Calculated properties

TaNi2Te3 in P21/m, relaxed using the r2SCAN functional, b the shortest axis and c the longest | r²SCAN + Boltzmann transport with a constant relaxation time (remark: this method missed its lab check on Hall coefficients for a constant mean free path; without dispersion, so weakly bound layers or chains may lie too far apart; the mean Hall coefficient's sign depends on the scattering that is assumed; so anisotropic that a polycrystal's value can lie far from the mean; numerically unsure, as it hardly conducts in one direction) | directionally averaged low-field Hall coefficient R_0 at T = 295 K: -4.07 ×10⁻¹⁰ m³/C
Si0.5Ge0.5(100)-(2×1) with its dimer atoms each bearing one F, etch step F2(g) → F (on a further Si and a further Ge) + F (on its neighbour Ge), with the surface's Si-Ge parted (the first reaction of F2 near the Ge-Ge back bond of (*Ge)2(*SiF)GeF), 1.22 nm² surface cell | HSE06-D3(BJ)//r²SCAN+rVV10 (remark: not checked against measurements; one random arrangement of the alloy) | binding energy of the reactant on the surface before reaction (negative if bound): -0.04 eV | reaction energy with the separated reactants as the zero of energy: -4.69 eV
dissociation of GeCl2(NH2)2⁺ into GeCl2(NH2)⁺ and NH2 in the gas phase | ωB97M-V//ωB97X-D3(BJ) (remark: not checked against measurements) | ΔE_diss(0 K): 1.77 eV
polar orthorhombic (Pca21) ZrO2 with Si on 6.25% of the cation sites, (111) film at -1% biaxial strain, one quasi-random Zr30Si2O64 cell, uniform polarization reversal with the polar and spacer layers swapping roles | DFT (LDA) (remark: not checked against measurements) | energy barrier to polarisation reversal, ΔE_b: 9.6 meV per formula unit | ΔE between final and initial polarization states, E_final − E_initial, with dopants kept on their original sites: 0.0 meV per formula unit | P_s = ΔP/2 along the c axis: 44.6 μC/cm2
Ni2Al3 in P-3m1, nickel–aluminum divacancy | DFT-PBEsol (remark: the same calculation in r2SCAN missed its lab check on diffusion in compounds) | effective defect formation energy in the stoichiometric compound at 300 °C: 3.10 eV
splitting of CCHCHCHCCHCHC* into CHCHCHC* and CCHCHC* on the (111) face of rhodium with preadsorbed iodine at 3.0 × 10¹⁴ cm⁻², surface cell area 1.01 nm² | optB88-vdW//rev-vdW-DF2 (remark: the same calculation in rev-vdW-DF2 missed its lab check on clean surfaces' barriers) | activation energy from the adsorbed reactant: 1.06 eV | activation energy of the reverse reaction from the separately adsorbed products: 1.17 eV | transition-state energy relative to that on the clean surface, both referenced to the gas phase: 0.50 eV
gaseous InMe2(dmp), name: (3-dimethylaminopropyl)dimethylindium (DADI) | B2GP-PLYP-D3(BJ)//ωB97X-D3(BJ) (remark: not checked against measurements) | IE_v: 7.95 eV | ionization energy (adiabatic): 6.95 eV
gaseous ZrFCl2, name: dichlorofluorozirconium | B2GP-PLYP-D3(BJ)//ωB97X-D3(BJ) (remark: not checked against measurements; a ground state's spin is unsure) | adiabatic electron affinity EA_ad: 1.25 eV | vertical detachment energy of the anion: 1.33 eV